Computed values

We ran r²SCAN+U on Pb3NiF4 (space group P-43m) (remark: the magnetic order is undecided) and found that its net magnetic moment is 0.01 μB/atom.